Formula; Space group; System; Method; Remark; Result
a-SiO₂ (4.1 OH/nm²); -; "reaction [C4H10O3P]* + Ru(tmm)(CO)3 → [C4H10O3P]Ru(tmm)(CO)2* + CO (Ru(tmm)(CO)3 = tricarbonyl(trimethylenemethane)ruthenium) at a full inhibitor layer of butylphosphonic acid (bound by BuPO3H2 + OH* → PC4H10O3* + H2O; 3.4 per nm²), less one molecule per cell,, lateral cell area 1.45 nm², under 10 Pa of gas"; transition-state theory on HSE06-D3(BJ)//r2SCAN+rVV10; "not checked against measurements; an unconfirmed saddle; one patch of a glass that a learned potential made; the slab has a lower form; with estimated vibrations"; "Arrhenius activation energy of the reaction from the adsorbed state at 250 °C 1.68 eV; common logarithm of the forward reaction rate coefficient (per second, from the adsorbed state) at 250 °C -4.3; base-10 logarithm of the reverse rate coefficient in s⁻¹ at 250 °C 7.8; log10 γ (γ = reaction probability per collision) at 250 °C -16.1"
180° ferroelectric domain wall on (100) in tetragonal PbTiO₃; -; held at its room-temperature lattice; LDA on r2SCAN+rVV10 geometries; not checked against measurements; σDW 196.5 mJ/m²
diamond cubic silicon; Fd3̄m; Zn–vacancy pair, charge -1, spin 1/2, about Cs symmetry, nucleus: Si with 3 Si at 2.36 to 2.39 Å and 1 Zn at 2.78 Å, with the most spin; DD-PBE0 on HSE06 geometries; -; Voronoi atomic spin population ρ 0.184 electrons
the aqueous cleavage of the Si-N bond of Si(NH2)2F-NHSiH3 (a cluster model of silicon nitride) by water (helped by H2SO4); -; 3 further explicit waters, etchant at 1 mol/L, its parts already together, associative path; r2SCAN-D4/SMD//B3LYP-D4; this method missed its lab check; "Gibbs free energy of association of the separated reactants into the reactant complex at 25 °C -4.9 kJ/mol; ΔG(INT1, adduct) at 25 °C relative to separated reactants -42.5 kJ/mol; ΔG(separated reactants → TS2) at 25 °C with 2 H transfers in TS2 -33.3 kJ/mol; free energy of intermediate 2 (an adduct) with respect to the isolated reactants at 25 °C -61.4 kJ/mol; ΔG(TS3, Si–O formation) vs. separated reactants at 25 °C -51.6 kJ/mol; Gibbs free energy of the third intermediate (adduct) relative to the separated reactants at 25 °C -70.6 kJ/mol"
monoclinic hafnia; P2₁/c; Si atom occupying a Hf lattice site complexed with an O-site vacancy, charge +2, at a 3-fold site of O and a 4-fold site of O, C1 symmetry, local vibrational mode: the 2nd highest of 2; HSE06 at r2SCAN's lattice; "its lab check passed, but had no case like this; may lie within the host's longitudinal optical band"; harmonic frequency ω 852 1/cm
gaseous Pt(MeCp); -; name: (methylcyclopentadienyl)platinum; ωB97M-V//ωB97X-D3(BJ); -; adiabatic ionisation energy 6.69 eV
bixbyite In2O3; Ia-3; N on O's site next to interstitial H, charge +1, spin 1/2, about C1 symmetry, nucleus: N with 4 In at 2.15 to 2.55 Å, part of the defect and with the most spin; HSE06 hybrid DFT; this charge is never the stable one; "¹⁴N isotropic hyperfine coupling constant 25.7 MHz; axial part b of the ¹⁴N hyperfine interaction (A∥ = a_iso + 2b) 37.3 MHz; ¹⁴N nuclear quadrupole coupling constant 4.95 MHz; EFG asymmetry parameter η 0.09; Voronoi atomic spin population ρ 0.848 electrons; s contribution to the site's PAW-sphere spin magnetisation 0.020 electrons"
P42/nmc-phase Hf₀.₅Zr₀.₅O₂ whose cation sites are 6.25% Sc and whose O sites are 1.56% vacant, the vacancies compensating the dopant; -; Hf₁₅Zr₁₅Sc₂O₆₃ SQS supercell, one configuration, matched to the polar phase's (001) plane at -3% biaxial strain, own lowest-energy orientation; r2SCAN+rVV10; -; "cell volume normalized per cation site 32.36 Å³; mean in-plane stress (tensile positive) -9.2 GPa"
OH/NH-terminated β-Si₃N₄(0001) (6.0 OH/nm², 6.0 NH/nm²); -; etch step (*N)2(*NH)SiF + HF(g) → (*N)2SiF2···*NH2 (HF adding across the Si-N back bond (to *NH), with a neighbouring group of the surface as the proton's relay), in-plane cell area of 1.50 nm²; r2SCAN+rVV10; "this method missed its lab check on barriers; the surface is metastable, as it has a lower form"; "activation energy Ea with respect to the adsorbed reactant state 1.21 eV; E(TS) − E(separated reactants) 0.64 eV; backward barrier 0.45 eV"
bare Ru(0001); -; "surface Ru atom (bonded to 9 Ru, and to Cl of the adsorbate; level with the adsorbate-free surface's top heavy atom; one of 2 alike) beside intact adsorbed Si(nPr)Cl3, coverage 0.99 per nm²"; RPBE ΔSCF on r2SCAN+rVV10 geometries; "its lab check passed, but had no case like this; at best metastable, as a reacted form is lower"; "Ru 3d5/2 core-level binding energy relative to EF (calibrated against one experimental peak) 279.69 eV; XPS chemical shift of Ru 3d5/2 from the substrate component -0.30 eV"
uncovered (0001) face of cobalt; -; "surface Co atom (bonded to H and 9 Co, and to C of the adsorbate; 0.1 Å above the adsorbate-free surface's top heavy atom) beside reacted RuCp2 (split into C10H9Ru (on Co) and H (on Co)), coverage = 1.19/nm2"; r2SCAN ΔSCF on r2SCAN+rVV10 geometries; "its lab check passed, but had no case like this; other products may be lower; about the mean of a spin-split line"; "XPS chemical shift of Co 2p3/2 from the substrate component -0.12 eV; initial-state contribution to the substrate-referenced cobalt 2p3/2 binding-energy shift -0.10 eV; final-state contribution to the Co 2p3/2 core-level shift relative to the substrate peak -0.02 eV"
surface reaction Al(CH₃)Cl* → Al(CH₃)* + Cl* on the Al-terminated γ-TiAl(110) surface; -; -; harmonic transition-state theory on rev-vdW-DF2; this method missed its lab check on barriers; "log10(kf/s⁻¹) at 200 °C 11.1; log10(kf/s⁻¹) at 300 °C 11.4; log10(kf/s⁻¹) at 400 °C 11.6; log10 of the site-normalized backward rate constant in s⁻¹ at unit coverages, 300 °C 12.0"
Pca21-phase Hf₀.₅Zr₀.₅O₂ doped with 3.12% La and 3.12% Y (cation-site basis) and containing 1.56% compensating O vacancies (O-site basis); -; no applied stress, one quasirandom Hf₁₅Zr₁₅LaYO₆₃ supercell, single-domain homogeneous reversal, Pbcm-mediated, O crossing from one side of the cation planes to the other; DFT-LDA; "the same calculation in r2SCAN+rVV10 missed its lab check; real films switch at far lower fields"; "ideal coercive field from the steepest point of the switching energy profile, forward 17.0 MV/cm; intrinsic coercive field from the maximum slope of the switching path, backward 17.6 MV/cm"
clean (111) facet of Cu; -; "reaction Hf(NMe2)4 → C8H23HfN4* + H* (by C-H scission; Hf(NMe2)4 = tetrakis(dimethylamido)hafnium) at a full inhibitor layer of hexanethiol (bound by HexSH → C6H13S* + ½ H2; 6.1 per nm²), supercell area of 1.48 nm²"; r2SCAN+rVV10; "not checked against measurements; a surface atom is drawn up, over an unknown barrier; an inhibitor lifts off the surface, over an unknown barrier; from a constrained structure, not a true saddle; includes a rearrangement of the surface"; "apparent barrier (transition state vs. separated reactants) 3.90 eV; reaction barrier from the adsorbed state 4.38 eV"
transition state of the gas-phase abstraction Ru(EtCp)(dmpd) + CH3 → Ru(cyclo[C(CH2CH2)CHCHCHCH])(dmpd) + CH4; -; "doublet path; dmpd: 2,4-dimethylpentadienyl"; ωB97X-D3(BJ); -; "imaginary frequency ν‡ (absolute value) 1854 1/cm; net charge of the first reactant fragment from Hirshfeld population analysis 0.03 e; spin density summed over the first reactant's atoms 0.51"
reaction Al(C2H5)3* → Al(C2H5)2* + C2H5* on Al/Ni-terminated NiAl(110) precovered with 1.8 (Cp) per nm²; -; A = 1.64 nm²; harmonic transition-state theory on rev-vdW-DF2; "this method missed its lab check on clean surfaces' barriers; only an estimate, as no saddle converged; may be too fast, as any rise to the separated fragments isn't counted"; "log10(kf/s⁻¹) at 200 °C 9.9; log10(kf/s⁻¹) at 300 °C 10.3; log10(kf/s⁻¹) at 400 °C 10.7; log₁₀ of the reaction probability per gas-surface collision at 300 °C, without blocking by the layer 0.0"
polar orthorhombic (Pca21) HfO2 with Ce on 12.5% of the cation sites, with the dopants filling adjacent cation planes in turn, normal to the polar phase's b axis; -; stress-free, Hf28Ce4O64 cell; GGA-PBEsol; -; "average low-frequency dielectric constant at constant strain 25.7; ε11^S (static, a = long axis) 22.1; static dielectric tensor component ε22 at constant strain 27.3; static dielectric tensor component ε33 at fixed strain, with 3 along the polar axis c 27.8"
reaction Rh(EtCp)* → Rh(cyclo[C(CHCH3)CHCHCHCH])* + H* on Rh(111); -; -; RPBE//rev-vdW-DF2; this method puts whole depositions too far uphill; reaction energy for separately adsorbed reactants and products 0.58 eV
amorphous In-Zn oxide (In:Zn = 1:5); -; Zn atom (bonded to 4 O at 1.92 to 1.99 Å), defect-free, quenched sample 1; HSE06 on r2SCAN geometries; "such values missed their lab check; a learned potential made the glass"; ⁶⁷Zn quadrupole coupling C_Q (eQV_zz/h) 12.4 MHz
amorphous InGaZnO₄ cooled from the melt at 3 K/ps; -; "In atom (neighbours O at 2.08, 2.14, 2.21 and 2.29 Å; nearest metal Zn at 2.81 Å; 1.78 Å from the defect) with the most spin in its sphere at an O vacancy (charge +1; the missing O was bonded to 1 In, 1 Ga and 1 Zn; nearest metals In at 1.8 Å, Ga at 2.2 Å, Zn at 2.2 Å, Zn at 2.8 Å and Ga at 3.0 Å)"; r2SCAN meta-GGA; "a learned potential made the glass; it may ionize in a larger cell; this form is never the stable one in HSE06"; "atomic s spin population ρs in the PAW sphere 0.095 electrons; p-projected spin density integrated over the atomic PAW sphere 0.040 electrons; local d spin magnetization in the PAW sphere 0.007 electrons"
AlSb; F-43m; interstitial Ta; HSE06 hybrid DFT; "a lower state may be missing; this method missed its lab check"; "most positive stable charge state 2 e; minimum stable charge q_min -1 e"
SiC; P63mc; Sb on Si's site at the single Shockley stacking fault (4,2) on (0001), 6H polytype, Zhdanov numbers counted towards the Si face, charge +1; r2SCAN meta-GGA; not checked against measurements; "dopant segregation energy at the site closest to the fault plane, taken from the side of the polar fault with the lower dopant energy, negative values meaning segregation is favored 0.058 eV; minimum segregation energy over sites near the planar fault, for the side of the polar fault on which the defect has the lower energy, negative if bound to the fault 0.007 eV"
gas-phase dissociative ionization e⁻ + Si(NH2)(NMe2)2 → Si(NH2)(NMe2) + NMe2⁺ + 2 e⁻; -; -; ωB97M-V//ωB97X-D3(BJ); "not checked against measurements; a ground state's spin is unsure; the ion is taken intact, though it has a lower isomer"; thermochemical threshold Eth(0 K) 10.53 eV
Cl transfer from TiCpCl3* to Al(CH₃)₂* to form TiCpCl2* and Al(CH₃)₂Cl* on Al-terminated Al₃Ti(110); -; -; rev-vdW-DF2; "this method missed its lab check; a lower minimum lies just before the saddle; further bonds break past the saddle; the top lies below the separated reactants or products"; transition-state energy relative to the separately adsorbed reactants -0.10 eV
gaseous SiOBr2; -; name: dibromooxosilicon; CCSD(T)//ωB97X-D3(BJ); -; "ionization energy without geometry relaxation 10.99 eV; adiabatic ionisation energy 10.45 eV"
polar orthorhombic Hf₀.₅Zr₀.₅O₂ (space group 29) with cation-site Ca at 3.12% and compensating O vacancies on 1.56% of the O sublattice; -; ε = 0% (biaxial), (111) film, Zr₁₆Hf₁₅CaO₆₃ SQS supercell, uniform P reversal, oxygen moving across the cation planes via a Pbcm structure; r2SCAN+rVV10; not checked against measurements; "ferroelectric switching energy barrier 151.6 meV per formula unit; energy of the switched state relative to the initial state, with the dopant sites unchanged 0.8 meV per formula unit; Psp (half the switching charge along c) 66.0 μC cm⁻²; spontaneous polarization in the film thickness direction 38.5 μC cm⁻²"
an isolated pair of neutral Ni and Ru atoms; -; lowest electronic state found, spin-unrestricted; scalar-relativistic MP2; "less sure, as one determinant describes the pair poorly; unlike r2SCAN's"; net unpaired electron count at an internuclear distance of 2 Å 2
amorphous oxide with a metal composition of In:Ga:Zn = 2:2:1; -; "O atom (bonded to 1 In, 1 Ga and 1 Zn; to 2 In, 1 Ga and 1 Zn without the defect; 1.54 Å from the defect) at interstitial H (charge +1; as a hydroxyl; nearest metals In at 2.3 Å, In at 2.6 Å, In at 2.7 Å, In at 2.7 Å and Ga at 3.0 Å)"; LAK on r2SCAN geometries; "such values missed their lab check; a learned potential made the glass; includes a lasting rearrangement of the glass"; ¹⁷O NMR quadrupolar coupling parameter C_Q -3.40 MHz
intralayer Si interstitial in free-standing monolayer 2H-MoS₂; -; -; rev-vdW-DF2; "the same atoms are lower as another defect; not checked against measurements"; binding energy of the free neutral atom to the sheet (positive if bound) 0.25 eV
Cu in place of one Pd atom 2.3 Å below the Pd(111) surface; -; -; RPBE on rescaled rev-vdW-DF2 geometries; the same calculation in rev-vdW-DF2 missed its lab check on pure metals; "formation energy of substitutional Cu on the Pd site (referenced to the elemental solids) -0.32 eV; segregation energy E_seg with respect to the same type of site at a depth of 4.5 Å (negative if this site is favoured) -0.04 eV"
a free-standing (001) film of 2 cation layers cut from monoclinic (P21/c) Hf0.5Zr0.5O2; -; Hf and Zr in alternate planes, with 2 × (O replaced by 2 F) on each face per 27 Å² cell; r2SCAN on r2SCAN+rVV10 geometries; not checked against measurements; "surface energy (mean of both faces, relative to the crystal and free HF and H2O at 0 K) -1.11 J m-2; E_form referenced to monoclinic P21/c bulk and free molecular HF and H₂O at 0 K -922.7 meV per cation; bulk energy of the parent phase with respect to monoclinic P21/c bulk 0.3 meV per cation; ΔE per O → 2 F exchange vs. the bare slab (HF in, H₂O out, negative if favorable) -2.498 eV; unsigned vacuum potential jump ΔV_vac between opposite faces 0.11 eV"
antiparallel bilayer of CdBr2 on InSe sliding from AbbA BaC to AbbA CbA stacking; -; site letters run upward, cations lowercase and anions uppercase, layers constrained to equal in-plane lattice constants; DFT-LDA; "not checked against measurements; the LDA lacks long-range dispersion"; interlayer binding energy (in AbbA CbA stacking) 8.55 meV/Å²